{"compound": "single Sc-for-Ta substitution 1.2 Å under the terminating Si plane of TaSi2(10-12)", "method": "RPBE on rescaled rev-vdW-DF2 geometries", "remark": "the same calculation in rev-vdW-DF2 missed its lab check on pure metals", "substitution energy (Sc taken from solid Sc, Ta returned to solid Ta) [eV]": -0.35, "segregation energy (from the like site 4.2 Å deep, negative if this site is favored) [eV]": -0.87}
{"compound": "As substituting for one Ti atom 1.0 Å beneath the Si-terminated (021) surface of C49-TiSi2", "system": "a shortest, c intermediate, b longest axis, As relaxes off-site", "method": "BEEF-vdW on rescaled rev-vdW-DF2 geometries", "remark": "the same calculation in rev-vdW-DF2 missed its lab check on pure metals; the real surface would probably be partly covered by its own adatoms", "substitution energy (As taken from gaseous AsH3 minus 3/2 H2, Ti returned to solid Ti) [eV]": 1.77}